DFT results

When an O dangling bond (back-bonded to two Al atoms) with added H near the amorphous Al$_{2}$O$_{3}$/monolayer WSe$_{2}$ interface (1.3 Å into the a-Al$_{2}$O$_{3}$ from interface 1) is calculated with r2SCAN+rVV10 (remark: one site in one model; this method missed its lab check), the O-H bond length (charge state 0) is 0.974 Å, the harmonic O-H stretch wavenumber (charge state 0) is 3629 cm-1, the anharmonic O-H stretch wavenumber (charge state 0) is 3446 cm-1, the harmonic O-D stretch wavenumber (charge state 0) is 2642 cm-1 and the anharmonic O-D stretch wavenumber (charge state 0) is 2545 cm-1.

When a near-interface As vacancy complexed with 2 H atoms at Al$_{2}$O$_{3}$/cation-terminated In$_{0.5}$Ga$_{0.5}$As(001) (2.0 Å beneath interface 1 in In$_{0.5}$Ga$_{0.5}$As, upper cation-terminated (001) In$_{0.5}$Ga$_{0.5}$As–Al$_{2}$O$_{3}$ interface) is calculated with r2SCAN (remark: one site in one model; this method missed its lab check), the O-H bond length (charge state +1) is 0.991 Å, the harmonic O-H stretch wavenumber (charge state +1) is 3184 cm-1, the anharmonic O-H stretch wavenumber (charge state +1) is 2829 cm-1, the harmonic O-D stretch wavenumber (charge state +1) is 2318 cm-1 and the anharmonic O-D stretch wavenumber (charge state +1) is 2133 cm-1.

We ran r2SCAN on Al vacancy with 3 added H atoms near the amorphous Al$_{2}$O$_{3}$/amorphous InGaZnO$_{4}$ interface (1.8 Å into the a-Al$_{2}$O$_{3}$ from interface 1) (remark: one site in one model; this method missed its lab check) and found that its O-H bond length (charge state 0) is 0.965 Å, its harmonic O-H stretch wavenumber (charge state 0) is 3722 cm-1, its anharmonic O-H stretch wavenumber (charge state 0) is 3527 cm-1, its harmonic O-D stretch wavenumber (charge state 0) is 2709 cm-1 and its anharmonic O-D stretch wavenumber (charge state 0) is 2606 cm-1.

We ran r2SCAN on the V_O + 2H defect close to the GeO$_{2}$/Ge(001) interface (0.4 Å into the a-GeO$_{2}$ from interface 1) (remark: one site in one model; this method missed its lab check) and found that its O-H bond length (charge state 0) is 0.982 Å, its harmonic O-H stretch wavenumber (charge state 0) is 3381 cm-1, its anharmonic O-H stretch wavenumber (charge state 0) is 3082 cm-1, its harmonic O-D stretch wavenumber (charge state 0) is 2461 cm-1 and its anharmonic O-D stretch wavenumber (charge state 0) is 2305 cm-1.